Simulation summary

At the r2SCAN meta-GGA level, TlGa3Al3Sb7 [R3m] shows a formation energy per atom of -0.17 eV atom⁻¹.
At the LAK level, Al3Ni2Ru4Ti3 [P-3m1] (ordering with P-3m1 symmetry, 67% of pairs unlike) shows an electronic density of states near the Fermi level (within about 0.4 eV) of 0.476 states/eV per atom.
According to HSE06 hybrid DFT, Al2Au3Sr [P6/mmm] has a mean atomic volume of 20.4 Å^3/atom.
According to WC, In2PtPdZr2Mg2 [P-4m2] has an electronic density of states near the Fermi level (within about 0.2 eV) of 0.376 states/eV per atom.
According to r2SCAN meta-GGA, AlCu9NiRu [P3m1] has an electronic density of states near the Fermi level (within about 0.4 eV) of 0.583 states/eV per atom.
At the r2SCAN meta-GGA level, VHf3C3N [Cm] (in the unit cell of Ti3VC3N) shows an electronic density of states near the Fermi level (within about 0.2 eV) of 0.199 states/eV per atom.
According to r2SCAN+D3(BJ), In3B5N5P3 [P3m1] has an electronic density of states near the Fermi level (within about 0.4 eV) of 0.303 states/eV per atom.
According to HSE06 hybrid DFT, V4Ti3Nb2 [P-3m1] has a mean atomic volume of 15.5 Å^3/atom.
According to DFT (PBEsol), CrPt4Ni3 [I4/mmm] (-1.2% uniaxial strain along [001]) has a mean atomic volume of 12.9 Å^3/atom.
According to EAM (force field), Ni12WMg3 [P4/mmm] (remark: doubtful: it relaxed to a cell whose proportions differ from the given one's by over 8%) has a lowest optical-branch frequency at the BZ center (negative for an imaginary mode) of 38.04 cm^-1.
At the PET-OMat-S (machine-learned potential) level, Rh2SrBa3O9 [P-3m1] shows an arithmetic mean of the Voigt and Reuss shear moduli of 46.54 GPa, a Young's modulus E in the Hill approximation of 117.7 GPa, a c11 of 143.7 GPa, a c12 of 61.46 GPa, a c13 of 49.80 GPa and a c33 of 141.7 GPa.
According to DFT (PBEsol), Rb2O [R-3m] has a bulk modulus B of 5 GPa.
According to r2SCAN meta-GGA, AuNb5 [C2/m] has a mean atomic volume of 17.9 Å^3/atom.
According to TPSS, Ag3Pt [Pm-3m] (at 4 GPa) has a mean atomic volume of 16.1 Å^3/atom.
According to r2SCAN meta-GGA, Bi2Sb2STe5 [P2/m] has a direction-averaged hole mass m_h (harmonic mean) of 0.113 m_0.
At the r2SCAN meta-GGA level, monoclinic Pt3Si (under biaxial strain of +0.75% in the (001) plane) shows a longest Pt bond length in the first coordination shell of 3.138 Å and an ε_⊥ (normal to the (001) plane) of -0.946 %.